First-principles data

According to r2SCAN, Pca21-phase HfO$_2$ in which Ce fills adjacent cation planes normal to b in turn, on 12.5% of the cation sites (stress-free conditions, Hf$_{28}$Ce$_4$O$_{64}$ computational cell, concerted polarization reversal of the whole cell via the tetragonal state) (remark: the same calculation in r2SCAN+rVV10 missed its lab check; real films switch at far lower fields) has a homogeneous-switching coercive field from the path's steepest slope, forward of 14.3 MV/cm and a homogeneous-switching coercive field from the path's steepest slope, backward of 14.2 MV/cm.
According to LDA, GaN (wurtzite), Zn content 25% and Nb content 12.5% of cation sites (zero stress, single Ga$_{30}$Zn$_{12}$Nb$_6$N$_{48}$ SQS, homogeneous polarization switching via the nonpolar h-BN-like phase) (remark: the same calculation in r2SCAN+rVV10 missed its lab check; real films switch at far lower fields) has a homogeneous-switching coercive field from the path's steepest slope, forward of 24.1 MV/cm and a homogeneous-switching coercive field from the path's steepest slope, backward of 23.9 MV/cm.